Simulation summary

compound; space group; method; remark; result
Y3RhIr2In3; P-62m; DFT-r2SCAN; -; "electrons per atom (filled shells, In 5s) 1.1; band centre from the Fermi level (filled shells, In 5s) -6.09 eV; electrons per atom (filled shells, In 5p) 2.1; band centre from the Fermi level (filled shells, In 5p) -2.81 eV"
Rb6Si2OS6; P21/c; r2SCAN+rVV10; -; "energy above hull 0.0 meV/atom; cohesive energy 3.96 eV/atom; density 3.03 g/cm³"
MgCrSn4; I4/mcm; DFT-r2SCAN; metallic, and in good metals electrons carry most of the heat; "bulk over shear modulus 1.97; longitudinal sound speed 3.64 km/s; transverse sound speed 2.00 km/s; mean sound speed 2.23 km/s; Debye temperature 233 K; minimum lattice thermal conductivity 0.52 W/(m K)"
orthorhombic NaAgPbBr4; Imma, no. 74; r2SCAN+rVV10 shifted to the HSE06 gap; -; "onset of direct absorption at 1 per μm 3.86 eV; theoretical onset above band gap 0.20 eV; onset of direct absorption at 10 per μm 4.18 eV; direct absorption at 589 nm 0.00 per μm; efficiency of an ideal solar cell 0.5 μm thick by direct absorption 0.1 %"